Task: estimate the r2SCAN result for a-W<sub>60</sub>Ir<sub>40</sub> (remark: a learned potential made the glass).
Answer: harmonic heat capacity (100 K) 0.0974 J/(g K), harmonic heat capacity (150 K) 0.115 J/(g K), harmonic heat capacity (200 K) 0.122 J/(g K), harmonic heat capacity (250 K) 0.126 J/(g K), harmonic heat capacity (300 K) 0.128 J/(g K) and harmonic heat capacity (400 K) 0.130 J/(g K)

Task: estimate the r2SCAN+rVV10 result for amorphous Si54Y40B6 oxide (remark: a learned potential made the glass).
Answer: harmonic heat capacity (100 K) 0.229 J/(g K), harmonic heat capacity (150 K) 0.347 J/(g K), harmonic heat capacity (200 K) 0.439 J/(g K), harmonic heat capacity (250 K) 0.513 J/(g K), harmonic heat capacity (300 K) 0.572 J/(g K) and harmonic heat capacity (400 K) 0.659 J/(g K)

Q: What does r2SCAN+rVV10 give for non-crystalline Si<sub>0.87</sub>Al<sub>0.13</sub>O<sub>0.175</sub>N<sub>1.173</sub> (remark: a learned potential made the glass)?
A: The harmonic heat capacity (100 K) is 0.163 J/(g K), the harmonic heat capacity (150 K) is 0.315 J/(g K), the harmonic heat capacity (200 K) is 0.458 J/(g K), the harmonic heat capacity (250 K) is 0.585 J/(g K), the harmonic heat capacity (300 K) is 0.693 J/(g K) and the harmonic heat capacity (400 K) is 0.854 J/(g K).

Q: What does r2SCAN+rVV10 give for non-crystalline Ge<sub>10</sub>Sb<sub>21</sub>Te<sub>59</sub>Se<sub>10</sub> (remark: a learned potential made the glass)?
A: The harmonic heat capacity (100 K) is 0.176 J/(g K), the harmonic heat capacity (150 K) is 0.195 J/(g K), the harmonic heat capacity (200 K) is 0.203 J/(g K), the harmonic heat capacity (250 K) is 0.207 J/(g K), the harmonic heat capacity (300 K) is 0.210 J/(g K) and the harmonic heat capacity (400 K) is 0.212 J/(g K).

Task: estimate the r2SCAN+rVV10 result for non-crystalline Ge<sub>25</sub>Si<sub>39</sub>S<sub>36</sub> (remark: a learned potential made the glass).
Answer: harmonic heat capacity (100 K) 0.274 J/(g K), harmonic heat capacity (150 K) 0.377 J/(g K), harmonic heat capacity (200 K) 0.447 J/(g K), harmonic heat capacity (250 K) 0.493 J/(g K), harmonic heat capacity (300 K) 0.523 J/(g K) and harmonic heat capacity (400 K) 0.558 J/(g K)

Q: What does r2SCAN+rVV10 give for non-crystalline Zr<sub>0.8</sub>Mg<sub>0.12</sub>Sr<sub>0.08</sub>O<sub>1.643</sub>N<sub>0.105</sub> (remark: a learned potential made the glass)?
A: The harmonic heat capacity (100 K) is 0.182 J/(g K), the harmonic heat capacity (150 K) is 0.288 J/(g K), the harmonic heat capacity (200 K) is 0.370 J/(g K), the harmonic heat capacity (250 K) is 0.429 J/(g K), the harmonic heat capacity (300 K) is 0.472 J/(g K) and the harmonic heat capacity (400 K) is 0.525 J/(g K).

Task: estimate the r2SCAN+rVV10 result for non-crystalline Ge<sub>27</sub>Si<sub>42</sub>Te<sub>31</sub> (remark: a learned potential made the glass).
Answer: harmonic heat capacity (500 K) 0.337 J/(g K) and harmonic heat capacity (600 K) 0.342 J/(g K)

Task: estimate the r2SCAN+rVV10 result for non-crystalline In<sub>14</sub>Ge<sub>11</sub>Te<sub>75</sub> (remark: a learned potential made the glass).
Answer: harmonic heat capacity (500 K) 0.206 J/(g K) and harmonic heat capacity (600 K) 0.207 J/(g K)